1. O3-NaTiO₂: r²SCAN+U maximum local magnetic moment 0.69 μB, saturation magnetization 0.00 T, lowest energy among non-FM spin configurations, referenced to FM -18 meV per magnetic atom
2. B4 Nb1 Ni11 O20 in #6: r²SCAN+U (remark: the magnetic order is undecided) maximum local magnetic moment 1.71 μB, saturation magnetization 0.32 T, spin polarization ratio at the Fermi energy (absolute value) 49 %, lowest energy among non-FM spin configurations, referenced to FM -11 meV per magnetic atom
3. Mn7 O24 P6 in #2: r2SCAN maximum local magnetic moment 4.26 μB, saturation magnetization 0.00 T, lowest energy among non-FM spin configurations, referenced to FM -4 meV per magnetic atom
4. In1 Ti2 Zn1 in #123: r2SCAN maximum local magnetic moment 0.86 μB, saturation magnetization 0.00 T, spin polarization ratio at the Fermi energy (absolute value) 0.00 %, lowest energy among non-FM spin configurations, referenced to FM -7 meV per magnetic atom
5. Li5 Ni2 O12 P3 in #11: r²SCAN+U (remark: the magnetic order is undecided) maximum local magnetic moment 1.70 μB, saturation magnetization 0.10 T, lowest energy among non-FM spin configurations, referenced to FM 0.0 meV per magnetic atom
6. Mn1 Si1 Zr1 in #62: r2SCAN maximum local magnetic moment 3.23 μB, saturation magnetization 0.00 T, spin polarization ratio at the Fermi energy (absolute value) 0.00 %, lowest energy among non-FM spin configurations, referenced to FM -71 meV per magnetic atom
7. Cu1 Hg1 Mn2 O6 in #12: r²SCANh maximum local magnetic moment 2.52 μB, saturation magnetization 0.00 T, lowest energy among non-FM spin configurations, referenced to FM -54 meV per magnetic atom
8. Bi1 Si2 Sr5 in #140: r²SCAN+rVV10 (remark: the magnetic order is undecided) maximum local magnetic moment 0.05 μB, saturation magnetization 0.04 T, spin polarization ratio at the Fermi energy (absolute value) 36 %
9. Bi1 Ti3 in #63: r2SCAN maximum local magnetic moment 0.78 μB, saturation magnetization 0.00 T, spin polarization ratio at the Fermi energy (absolute value) 0.00 %, lowest energy among non-FM spin configurations, referenced to FM -31 meV per magnetic atom
10. Fe5Pd in Cmmm: r2SCAN maximum local magnetic moment 3.13 μB, saturation magnetization 2.26 T, spin polarization ratio at the Fermi energy (absolute value) 55 %, lowest energy among non-FM spin configurations, referenced to FM 95 meV per magnetic atom
11. Fe8 Tb1 V4 in #139: r2SCAN (remark: 4f moments left out) maximum local magnetic moment 2.57 μB, saturation magnetization 0.73 T, spin polarization ratio at the Fermi energy (absolute value) 48 %
12. Magnéli phase V5O9 in P-1: r²SCAN+U maximum local magnetic moment 1.42 μB, saturation magnetization 0.58 T, spin polarization ratio at the Fermi energy (absolute value) 100 %, lowest energy among non-FM spin configurations, referenced to FM 10 meV per magnetic atom
13. Mo4 Sc3 in #166: r2SCAN (remark: the magnetic order is undecided) maximum local magnetic moment 0.28 μB, saturation magnetization 0.09 T, spin polarization ratio at the Fermi energy (absolute value) 18 %, lowest energy among non-FM spin configurations, referenced to FM 2 meV per magnetic atom
14. Ca9 Fe2 N8 in #12: r2SCAN maximum local magnetic moment 1.60 μB, saturation magnetization 0.00 T, lowest energy among non-FM spin configurations, referenced to FM -60 meV per magnetic atom
15. CeMn2Si2 in I4/mmm: r2SCAN (remark: the magnetic order is undecided) maximum local magnetic moment 3.44 μB, saturation magnetization 0.14 T, spin polarization ratio at the Fermi energy (absolute value) 21 %, lowest energy among non-FM spin configurations, referenced to FM -98 meV per magnetic atom
16. PrFe4B4 in P42/n: r2SCAN (remark: 4f moments left out) maximum local magnetic moment 1.85 μB, saturation magnetization 0.00 T, spin polarization ratio at the Fermi energy (absolute value) 0.00 %, lowest energy among non-FM spin configurations, referenced to FM -119 meV per magnetic atom